First-principles data

When N,N-dimethylsilylamine adsorbed on clean Re(0001) (molecular adsorbate, areal density 0.95 nm⁻²) is calculated with r2SCAN+rVV10, the deformation energy of the surface is 0.19 eV, the deformation energy of the adsorbate is 2.01 eV, the interaction energy of the deformed adsorbate and surface is -5.85 eV and the nonlocal dispersion term of the adsorption energy is -0.64 eV.

We ran PBEsol on r2SCAN geometries on vacancy-mediated migration of Nb in WSi2 (space group I4/mmm, No. 139) (substitutional on the W site, paired with V_W) (remark: not checked against measurements; a structure wasn't relaxed in its final electronic state; an upper bound; activation energies built on it missed their lab check) and found that its migration barrier (within the (001) plane) is 6.89 eV, its upper bound on the migration barrier (in all three dimensions) is 9.85 eV and its top of the highest hop in which the guest moves (above the lowest guest-vacancy pair) is 6.23 eV.

When the (C_Si–Ge_Si) defect complex in beta-Si3N4 (M_tot = 0 μ_B at q = -2, M_tot = 1 μ_B at q = -3, metastable state at q = -2) is calculated with DFT (r2SCAN) (remark: one charge is never the lowest (negative U); one vibration describes it poorly; such values missed their lab check), the Huang Rhys factor (charge -2, from the geometry of charge -3) is 23, the effective phonon energy (charge -2, along the -2/-3 configuration coordinate) is 56 meV, the effective phonon energy (charge -3, along the -2/-3 configuration coordinate) is 51 meV and the emission width at 0 K (hole capture at charge -3) is 0.41 eV.

When C on Hf's site in HfZrO4 (space group P21) (an ordered alloy) is calculated with DD-RSH-CAM (remark: this charge state isn't settled), the distance from the C atom to its nearest neighbour, O (charge +4) is 1.26 Å and the displacement of the C atom from the lattice site (charge +4) is 1.33 Å.